DFT results

## C-type yttria, point defect V_{Y}, charge +2, spin 3/2, on the Y site with 6 O at a mean 2.28 Å, about C2 symmetry, nucleus: Y with 6 O at 2.22 to 2.32 Å, 2.29 Å from the atom with the most spin, mean of 2 alike
HSE06 results
remark: the state is in doubt; the ground state is unsure; the isotropic part lacks core polarization
isotropic part of the ⁸⁹Y hyperfine tensor: 2.20 MHz
anisotropic ⁸⁹Y hyperfine parameter b (A∥ = a + 2b): 0.08 MHz